Calculated properties

Within r2SCAN+DMFT at 600 K with a fixed double counting, paramagnetic, Fe8Nb3Zr (P3m1, No. 156) (double counting: fixed, bands: r2scan, kelvin: 600) is found to have a paramagnetic DMFT band gap of 0.0 eV, a max. long-lived local moment m_z (DMFT, PM phase) of 0.73 μB and a maximum instantaneous local moment along a single axis (DMFT) of 1.96 μB. SmK3Sb2 (Ia-3, No. 206) was studied in r2SCAN+rVV10, where its density equals 3.51 g/cm3 and its energy relative to competing phases equals 57 meV/atom. CuMnC2O6 (P-1, No. 2) was studied in r2SCAN+U, where its cell volume per atom equals 9.8 Å^3/atom. NbSc3O (Pm-3m, No. 221) was studied in PBEsol+DMFT at 600 K with a fixed double counting, where its magnetic-ion share of the DMFT DOS at the gap edge where that share is smaller (0 if gapless or if a wide band sets the gap) equals 0.00 %. Within r2SCAN meta-GGA, Gd3O4 (C2/m, No. 12) is found to have a density of 8.09 g/cm3, an energy relative to competing phases of 47 meV/atom and a crystal binding energy relative to isolated atoms of 6.84 eV/atom. A (1 0 1) slab of Al4Fe3Si (C2/c, No. 15) was studied in r2SCAN meta-GGA, where its surface energy σ equals 0.87 J/m2. Nb3TiTe2Se4 (C222_1, No. 20) was studied in r2SCAN meta-GGA (remark: the magnetic order is undecided), where its maximum local magnetic moment equals 0.88 μB, its volume magnetization μ_0M equals 0.00 T, its abs((N_↑ − N_↓)/(N_↑ + N_↓)) at E_F equals 0.00 % and its energy change from FM to the most stable non-FM ordering equals -1 meV per magnetic atom. ZrRh2S5 (P-3m1, No. 164) was studied in r2SCAN+rVV10, where its E_f equals -0.90 eV/atom. Within Boltzmann equation in r2SCAN, TlPd3 (P6_3/mmc, No. 194) (temperature: 300) is found to have a mean relative phonon linewidth at 300 K (BTE, r2SCAN) of 4.20 % and a wave-like tunneling fraction of the lattice thermal conductivity at 300 K from the Boltzmann transport equation with r2SCAN of 13.00 %. Co3Mn2VB3 (Pmma, No. 51) was studied in r2SCAN meta-GGA, where its energy change from FM to the most stable non-FM ordering equals 58 meV per magnetic atom. Within r2SCAN meta-GGA, ordered ZnBeSe1.5S0.5 (C2, No. 5) is found to have a density of 4.57 g/cm3, an energy relative to competing phases of 36 meV/atom and a crystal binding energy relative to isolated atoms of 3.56 eV/atom. RaRhCuH6 (P-6m2) was studied in r2SCAN meta-GGA, where its cell volume per atom equals 11.6 Å^3/atom. RuY2LuGdBr5 (P1, No. 1) was studied in r2SCAN+U (remark: the magnetic order is undecided), where its total magnetic moment per atom equals 0.35 μ_B/atom. Within r2SCAN+rVV10, InCuBiSe4 (R-3m, No. 166) is found to have a cell volume per atom of 25.0 Å^3/atom. Zn2Mg3CaP4 (P-3m1, No. 164) was studied in r2SCAN meta-GGA, where its E_f equals -0.83 eV/atom. Within r2SCAN meta-GGA, a (1 0 0) slab of IrSrBa2O6 (C2/m, No. 12) is found to have a surface energy σ of 0.98 J/m2.